Calculated properties

formula, space group, system, functional, remark, me* [m_e]
monoclinic Ba2GeSe4, No. 11, (100) in-plane biaxial strain of +3%, r2SCAN, -, 0.42
triclinic CH8N4O4S, No. 2, at p = 1 GPa, r²SCAN+rVV10, -, 4.68
trigonal Ba2GaIn3O8, No. 143, -, r2SCAN, -, 0.33
CH6N4O4, P21/c, -, r²SCAN+D4, doubtful, 5.67
rhombohedral Al3AsIn2P4, No. 160, -, revTPSS, -, 0.34
Ba3In2O6, I4/mmm, -0.75% uniaxial strain along [100], PBEsol, -, 0.31
CdZn2Se2Te, P3m1, on the lattice of MgZn2Se2Te, HSE06, -, 0.12
monoclinic Al2BN4Y, No. 10, -, MS0, -, 0.44
B2 caesium bromide, -, (110) in-plane biaxial strain of -0.8%, LDA, -, 0.49
rhombohedral NaSScSe, No. 160, -, PBEsol+SOC, -, 0.64
orthorhombic Mg2MoO5, No. 63, -, r2SCAN, -, 1.39
C6H10Cl4N4Pt, P-1, at 1.5 GPa, rVV10, -, 2.48
Mg2SnCdSe4, C2/m, -1.5% biaxial strain in the (010) plane, PBEsol, doubtful: the gap is so narrow that the bands may be inverted, 0.25
tetragonal BrClHg4P2, No. 82, -, r2SCAN, -, 0.13
orthorhombic hafnium dioxide (HfO2), No. 60, +1.5% axial strain in the [001] direction, r2SCAN, -, 0.99
cubic Ag3HfNaTe4, No. 215, +2.4% axial strain in the [001] direction, GLLB-SC, -, 0.35
triclinic C5H9NO6S, No. 2, -1.5% axial strain in the [001] direction, r²SCAN+D3(BJ), doubtful, 4.14
Mg2BeCd3Te6, P3m1, -1.5% biaxial strain in the (0001) plane, HSE06, -, 0.15
tetragonal MgMn4Se2Te3, No. 119, -, r2SCAN, -, 3.11
monoclinic Mo3S4Se2, No. 8, (001) in-plane biaxial strain of +3%, OFR2, doubtful, 0.69
monoclinic Ni3O8Sr2, No. 12, -, PBEsol, -, 2.39
rhombohedral S12WY6, No. 148, -, r2SCAN, -, 0.90
wurtzite aluminium nitride, No. 186, +3.38% [11-20]/[1-100] shear strain, HLE17, -, 0.33
triclinic C8H5ClN4, No. 2, at p = 4.5 GPa, HSE06+D3(BJ), doubtful: the cell isn't fully relaxed, 1.14
beta-trilithium tantalate, -, +1% axial strain in the [001] direction, PBEsol, -, 1.53
NaLiZnO2, P3m1, -2.4% uniaxial strain along [0001], HSEsol, -, 0.32
Zn4ScAlO7, P63/mmc, -, r2SCAN, -, 0.32
rhombohedral Bi6O8Se, No. 148, using the Bi6O8S cell parameters, LAK, -, 0.47
Li9BiSb2, Immm, -0.75% biaxial strain in the (001) plane, r2SCAN, doubtful, 0.35
LaAuO2, Pnnm, -, HSE06, -, 0.38
tetragonal CdPb2STe2, No. 139, -, r2SCAN, -, 0.18
cubic Mg6Se8Ti, No. 225, -, PBEsol, -, 1.02